Task: estimate the DFT (r2SCAN) result for monoclinic AlGaO<sub>3</sub> in C2/m, No. 12.
Answer: shear modulus 95 GPa and Young's modulus 245 GPa

Q: What does DFT (r2SCAN) give for ScCoGe in I4/mmm?
A: The shear modulus is 61 GPa and the Young's modulus is 154 GPa.

Task: estimate the DFT (r2SCAN) result for Zn4BeS5 in I-4m2.
Answer: shear modulus 40 GPa and Young's modulus 103 GPa

Task: estimate the r2SCAN+rVV10 result for Y2Pd2O7 in Fd-3m.
Answer: shear modulus 102 GPa and Young's modulus 262 GPa

Task: estimate the r2SCAN+rVV10 result for TlMoO3 in Pm-3m.
Answer: shear modulus 112 GPa and Young's modulus 287 GPa

Q: What does r2SCAN+rVV10 give for monoclinic AsP<sub>14</sub>S<sub>2</sub> in Pc, No. 7?
A: The shear modulus is 14 GPa and the Young's modulus is 36 GPa.

Q: What does DFT (r2SCAN) give for tetragonal Ag<sub>2</sub>K<sub>2</sub>CsH<sub>4</sub>I<sub>4</sub>F<sub>5</sub> in P-42m, No. 111?
A: The shear modulus is 7 GPa and the Young's modulus is 19 GPa.

Task: estimate the r2SCAN+rVV10 result for triclinic AlGaZnTeSe<sub>3</sub> in P1, No. 1.
Answer: shear modulus 26 GPa and Young's modulus 66 GPa

Task: estimate the DFT (r2SCAN) result for monoclinic Mo<sub>8</sub>IrSc<sub>7</sub>O<sub>32</sub> in C2/m, No. 12.
Answer: shear modulus 95 GPa and Young's modulus 249 GPa

Task: estimate the DFT (r2SCAN) result for triclinic CdNa<sub>3</sub>SbO<sub>5</sub> in P-1, No. 2.
Answer: shear modulus 52 GPa and Young's modulus 130 GPa

Task: estimate the DFT (r2SCAN) result for triclinic Ta<sub>7</sub>HfO<sub>20</sub> in P1, No. 1.
Answer: shear modulus 67 GPa and Young's modulus 172 GPa

Task: estimate the r2SCAN+rVV10 result for cubic Al<sub>4</sub>InTl<sub>3</sub>Na<sub>4</sub>K<sub>4</sub>F<sub>24</sub> in P-43m, No. 215.
Answer: shear modulus 28 GPa and Young's modulus 73 GPa